Calculated properties

## Re2 Si1 Ta1 (Fm-3m)
DFT-r2SCAN results
formation energy: -0.3 eV per atom